DFT results

formula & space group & theory & remark & result \\
\hline
Ag$_2$AsLiSe$_4$ & I$\bar{4}$ & r2SCAN+D3(BJ) & doubtful: it includes the strain energy of another functional's geometry & formation energy -0.3 eV/atom \\
PdIn & P63/mmc & TM & - & density of states within about 0.2 eV of the Fermi level 0.374 states/eV per atom \\
HfNi$_4$Pt & F$\bar{4}$3m & HSE06 & without LO-TO splitting & highest zone-center phonon frequency 380 cm-1 \\
Al4Te4BrClI2 & P1 & rVV10 & - & density 3.892 g/cm³; mean distance to the nearest neighbour 2.477 Å; lattice constant a 7.665 Å; lattice constant b 7.667 Å; lattice constant c 8.183 Å; mean distance from Cl to its nearest neighbour 2.136 Å \\